Computed values

rhombohedral SrCa8Sb6 (strontium calcium antimonide) (space group R-3), (10-10) slab, SrCa8Sb6-terminated, with SrCa8Sb6 beneath | r2SCAN+rVV10 | surface energy γ: 0.77 J/m^2
tetragonal BaPt4Si4 (barium platinum silicide) (space group I4/m), (100) slab, terminated by a half-occupied layer of Ba, with 2 Si beneath | r²SCAN | surface energy γ: 1.05 J/m^2
pyrite-type MnTe2 (100), Te-terminated, with Mn beneath | r2SCAN+rVV10 | surface energy γ: 0.43 J/m^2
La3AgSnS7 (space group P63), (11-20) surface, ending in La over S | r²SCAN | surface energy γ: 0.79 J/m^2
orthorhombic Ba2MnS3 (barium manganese sulfide) (space group Pnma), (101) slab, Mn-terminated, with 2 S beneath | r2SCAN+rVV10 | surface energy γ: 0.76 J/m^2
rhombohedral ordered Sn0.5Ge0.5Te (10-11) (space group R-3m), terminated by a half-occupied layer of Ge, with Te beneath | r2SCAN+rVV10 | surface energy γ: 0.38 J/m^2
orthorhombic ZrTa2C3 (zirconium tantalum carbide) (space group Immm), (010) slab, ZrTa2C3-terminated, with ZrTa2C3 beneath | r²SCAN | surface energy γ: 1.70 J/m^2
Sr2ZnSbN (space group P21/m), (100) surface, ending in N over 2 Sr | r2SCAN+rVV10 | surface energy γ: 0.74 J/m^2
CaBi2O6 (space group P-31m), (0001) surface, ending in half a plane of Ca over 3 O | r²SCAN | surface energy γ: 0.72 J/m^2
Ca3Mn2O7 (space group Cmc21), (100) surface, ending in O over Ca | r2SCAN+U | surface energy γ: 0.85 J/m^2
rhombohedral Ba2C6CaN6O6 (01-12) (space group R-3), terminated by O (out of BaO), with Ba (out of BaO) and C beneath | r²SCAN | surface energy γ: 0.66 J/m^2
cubic NSc (110), NSc-terminated, with NSc beneath | r²SCAN | surface energy γ: 2.98 J/m^2
monoclinic C5Hf6N (10-1) (space group C2/m), C5Hf6N-terminated, with C5Hf6N beneath | r²SCAN | surface energy γ: 1.80 J/m^2
tetragonal BaCe2ZnS5 (barium cerium zinc sulfide) (space group I4/mcm), (101) slab, terminated by a half-occupied layer of S, with S and Ce beneath | r²SCAN | surface energy γ: 0.70 J/m^2
rhombohedral intermetallic Rh2AuSn4 (10-11) (space group R-3m), Sn-terminated, with Sn and Rh beneath | r²SCAN | surface energy γ: 0.89 J/m^2
monoclinic NaGaCr2O8 (sodium gallium chromium oxide) (space group C2/m), (110) slab, terminated by a half-occupied layer of O, with Cr, a half-occupied layer of O and 2 O beneath | r²SCAN | surface energy γ: 0.58 J/m^2